beta-silicon nitride (P63/m), V_N–P_Si complex, q = -1, S = 1/2, 3-fold coordinated N site with a mean Si–N distance of 1.74 Å, approximate C1 symmetry; HSE (remark: this charge is never the stable one); net unpaired spin on all nitrogen atoms combined: 0.29 electrons; net unpaired spin on all phosphorus atoms combined: 0.22 electrons; net unpaired spin on all silicon atoms combined: 0.49 electrons
sinoite (disilicon dinitride oxide), V_N–O_N complex, spin-1/2 center with charge +1 and roughly C1 symmetry; HSE (remark: this charge is never the stable one); net unpaired spin on all nitrogen atoms combined: 0.16 electrons; net unpaired spin on all oxygen atoms combined: 0.14 electrons; net unpaired spin on all silicon atoms combined: 0.70 electrons
silicon, V_Si–N_Si complex, net charge 0, electron spin 1/2, roughly Cs local symmetry; PBEsol on HSE06 geometries; net unpaired spin on all nitrogen atoms combined: 0.01 electrons; net unpaired spin on all silicon atoms combined: 0.99 electrons